DFT results

* NiNaO2(010) slab (space group P2_1/c), 9.0 Å thick film: DFT-PBEsol maximum spin magnetic moment on a single atom 1.139 μ_B
* ordered FeGa0.2Al0.8(101) slab (space group P4/mmm), 8.4 Å thick film: DFT-PBEsol maximum spin magnetic moment on a single atom 2.697 μ_B, density of states within about 0.2 eV of the Fermi energy 0.783 states/eV per atom, spin polarization near EF -17.14 %
* VMg2I6 (space group C2/m): EV93 maximum spin magnetic moment on a single atom 2.638 μ_B
* HoSI (space group Pmmn): HSE06+D3(BJ) maximum spin magnetic moment on a single atom 3.997 μ_B
* rhombohedral TaBiBa2O6, tin-for-tantalum substitution, 1 in every 4 substituted: DFT (r2SCAN) maximum spin magnetic moment on a single atom 0.070 μ_B
* VMg5O6 (space group C2/m): r²SCAN+D3(BJ) maximum spin magnetic moment on a single atom 2.372 μ_B
* MoZrO4(100) slab (space group Cmmm), 6.7 Å thick film: hybrid DFT (HSE06) maximum spin magnetic moment on a single atom 1.148 μ_B
* clinopyroxene FeCaGe2O6(001) slab, 5.2 Å thick film: hybrid DFT (HSE06) maximum spin magnetic moment on a single atom 3.537 μ_B
* CuSrLiF6 (space group P312): LDA+U maximum spin magnetic moment on a single atom 1.171 μ_B
* CsCl-type CoSc(110) slab, 13.0 Å thick film: TASK maximum spin magnetic moment on a single atom 1.604 μ_B
* IrCaO3 (space group R-3): hybrid DFT (HSE06) maximum spin magnetic moment on a single atom 0.531 μ_B
* CoBaS2O8 (space group R-3): Hartree-Fock maximum spin magnetic moment on a single atom 2.861 μ_B
* MnAuCs2Br6(100) slab (space group I4/mmm), 15.4 Å thick film: HLE16 maximum spin magnetic moment on a single atom 4.341 μ_B
* Mn2Sn3O8 (space group C2/m): DFT (LDA) maximum spin magnetic moment on a single atom 4.337 μ_B
* AlCoMn2 (space group F-43m): MS0 (remark: doubtful: the run may have ended in a false, metastable or unconverged electronic or spin state) maximum spin magnetic moment on a single atom 3.551 μ_B
* TmNaS2 (space group R-3m): HISS maximum spin magnetic moment on a single atom 1.992 μ_B
* BN (space group F-43m), platinum-for-boron substitution, 1 in every 27 substituted: mBEEF (remark: doubtful: differences from other cells or methods may come from unequal k-meshes, smearings or other settings) maximum spin magnetic moment on a single atom 1.308 μ_B
* VCoO4(100) slab (space group Cmcm), 8.1 Å thick film: HISS (remark: doubtful) maximum spin magnetic moment on a single atom 0.815 μ_B
* Eu2CoS2Te2O14 (space group P-1): DFT-PBEsol maximum spin magnetic moment on a single atom 6.365 μ_B
* GaCsSe2 (space group C2/c), neutral vacancy on the cesium sublattice, cell size N_atoms = 32: hybrid DFT (HSE06) maximum spin magnetic moment on a single atom 0.074 μ_B
* CoMgO3(10-11) slab (space group R-3), 8.1 Å thick film: DFT (r2SCAN) maximum spin magnetic moment on a single atom 2.041 μ_B
* ReLa2LiO6(010) slab (space group P2_1/c), 8.5 Å thick film: DFT-PBEsol (remark: doubtful: differences from other cells or methods may come from unequal k-meshes, smearings or other settings) maximum spin magnetic moment on a single atom 0.958 μ_B
* Pu2O2ICl (space group P4mm): PBEsol+U+SOC maximum spin magnetic moment on a single atom 4.789 μ_B, largest magnitude of the atomic orbital moment μL 4.288 μ_B
* FeGeOSe (space group Pca21), sheet, 2 layers: hybrid DFT (HSE06) (remark: not the ground state; doubtful: the cells may differ in a second way, such as a distortion that only some of them made, so their differences needn't come from the stated change) maximum spin magnetic moment on a single atom 3.552 μ_B